Computed values

BEEF-vdW on rev-vdW-DF2 geometries predicts that an ordered monolayer of the alcohol C10H5F17O (R-OH → RO* + H*, R = 1H,1H,2H,2H-perfluorodecyl, H* on a surface anion) on rutile SnO₂, clean (110) surface (2.33 × 10¹⁴ molecules/cm², 1 per cell) (remark: not checked against measurements; sensitive to the slab's thickness) has a monolayer formation energy per molecule from the uncoated substrate and the vapor (negative values favorable) of -2.18 eV.

BEEF-vdW on rev-vdW-DF2 geometries gives an ordered monolayer of the alkyne C6H10 (R-C≡CH → RCC* + ½ H2, R = butyl) on bare NiAl(110) (4.33 molecules per nm², 1 per cell) (remark: not checked against measurements) a monolayer formation energy per molecule from the uncoated substrate and the vapor (negative values favorable) of -1.05 eV and a surface work function prior to functionalisation of 4.93 eV.

r²SCAN+rVV10 on rev-vdW-DF2 geometries predicts that an ordered monolayer of the amine C4H11N (R-NH2 → RNH2*, R = butyl) on clean Au(111) (3.92 × 10¹⁴ molecules/cm², 2 per cell) (remark: not checked against measurements; without the herringbone reconstruction; not every molecule is bonded to the surface) has a monolayer formation energy per molecule from the uncoated substrate and the vapor (negative values favorable) of -1.00 eV.

BEEF-vdW on rev-vdW-DF2 geometries predicts that an ordered monolayer of the sulfonic acid C18H38O3S (R-SO3H → RSO3* + ½ H2, R = octadecyl) on uncoated TiN(100) substrate (3.2 × 10¹⁴ molecules/cm², 2 per cell) (remark: not checked against measurements) has a monolayer formation energy per molecule from the uncoated substrate and the vapor (negative values favorable) of -3.53 eV and a surface work function prior to functionalisation of 3.15 eV.

optB88-vdW on rev-vdW-DF2 geometries predicts that an ordered monolayer of the phosphonic acid C6H6F9O3P (R-PO(OH)2 → RPO3H* + H*, R = 1H,1H,2H,2H-perfluorohexyl, H* on a surface anion) on pristine anatase TiO₂(101) (2.58 × 10¹⁴ molecules/cm², 1 per cell) (remark: not checked against measurements) has a monolayer formation energy per molecule from the uncoated substrate and the vapor (negative values favorable) of -3.06 eV.

optB88-vdW on rev-vdW-DF2 geometries gives an ordered monolayer of the phosphonic acid C6H7O3P (R-PO(OH)2 → RPO3* + H2, R = phenyl) on bare Al(111) (4.15 molecules per nm², 2 per cell) (remark: not checked against measurements; a thicker slab binds a little more weakly) a monolayer formation energy per molecule from the uncoated substrate and the vapor (negative values favorable) of -3.87 eV.

optB88-vdW on rev-vdW-DF2 geometries gives an ordered monolayer of the thiol C10H5F17S (R-SH → RS* + ½ H2, R = 1H,1H,2H,2H-perfluorodecyl) on bare Cu(110) (2.79 molecules per nm², 1 per cell) (remark: not checked against measurements; without the metal adatoms that real thiolates bind; a thicker slab binds a little more weakly) a monolayer formation energy per molecule from the uncoated substrate and the vapor (negative values favorable) of -2.62 eV.

BEEF-vdW on rev-vdW-DF2 geometries predicts that an ordered monolayer of the carboxylic acid C7H5F9O2 (R-COOH → RCOO* + ½ H2, R = 1H,1H,2H,2H-perfluorohexyl) on bare Ir(111) (2.62 molecules per nm², 1 per cell) (remark: not checked against measurements; a thicker slab probably binds a little more strongly) has a monolayer formation energy per molecule from the uncoated substrate and the vapor (negative values favorable) of -0.90 eV.

BEEF-vdW on rev-vdW-DF2 geometries predicts that an ordered monolayer of the alkyne C6H10 (R-C≡CH → RCC* + ½ H2, R = butyl) on clean Pt(111) (3.75 × 10¹⁴ molecules/cm², 1 per cell) (remark: not checked against measurements) has a monolayer formation energy per molecule from the uncoated substrate and the vapor (negative values favorable) of -0.91 eV and a surface work function prior to functionalisation of 5.92 eV.

r²SCAN+rVV10 on rev-vdW-DF2 geometries gives an ordered monolayer of the thiol C11H22S (R-SH → RS* + ½ H2, R = undec-10-enyl) on clean Ta(110) (4.35 × 10¹⁴ molecules/cm², 1 per cell) (remark: not checked against measurements) a monolayer formation energy per molecule from the uncoated substrate and the vapor (negative values favorable) of -3.88 eV and a surface work function prior to functionalisation of 5.01 eV.

r²SCAN+rVV10 on rev-vdW-DF2 geometries predicts that an ordered monolayer of the phosphonic acid C6H6F9O3P (R-PO(OH)2 → RPO3H* + ½ H2, R = 1H,1H,2H,2H-perfluorohexyl) on clean Ag(111) (2.32 × 10¹⁴ molecules/cm², 1 per cell) (remark: not checked against measurements) has a monolayer formation energy per molecule from the uncoated substrate and the vapor (negative values favorable) of -1.79 eV and a surface work function prior to functionalisation of 4.53 eV.

BEEF-vdW on rev-vdW-DF2 geometries predicts that an ordered monolayer of the thiol C11H24OS (R-SH → RS* + ½ H2, R = 11-hydroxyundecyl) on clean Ni(111) (3.85 × 10¹⁴ molecules/cm², 1 per cell) (remark: not checked against measurements) has a monolayer formation energy per molecule from the uncoated substrate and the vapor (negative values favorable) of -1.73 eV and a surface work function prior to functionalisation of 5.28 eV.